DFT-PBE gives cubic Au9Mg3Gd4 (space group Pm-3m, No. 221) a mean atomic volume of 21.3 A^3/atom.